Calculated properties

compound & space group & method & result \\
\hline
FeZnBiLaO$_6$ & Pc & r2SCAN+U & first-order pressure coefficient of the electronic gap -3.1 meV/GPa; calculated volume deformation potential of the band gap a$_V$ 0.41 eV; calculated V(∂E$_g$^dir/∂V) 0.18 eV; log-log slope of magnetic moment versus volume 0.15; incompressibility K 129 GPa \\
BaTl$_2$P$_4$O$_{12}$ & I-4 & r2SCAN & first-order pressure coefficient of the electronic gap 47.3 meV/GPa; calculated volume deformation potential of the band gap a$_V$ -1.23 eV; calculated V(∂E$_g$^dir/∂V) -1.85 eV; incompressibility K 26.0 GPa \\
PbPdI$_4$O$_{12}$ & P1 & r2SCAN & first-order pressure coefficient of the electronic gap 1.8 meV/GPa; calculated volume deformation potential of the band gap a$_V$ -0.04 eV; calculated V(∂E$_g$^dir/∂V) -0.27 eV; incompressibility K 24.5 GPa \\
ZnLiRbO$_2$ & I-4m2 & r2SCAN & first-order pressure coefficient of the electronic gap 79.3 meV/GPa; calculated volume deformation potential of the band gap a$_V$ -4.38 eV; calculated V(∂E$_g$^dir/∂V) -3.41 eV; incompressibility K 55.3 GPa \\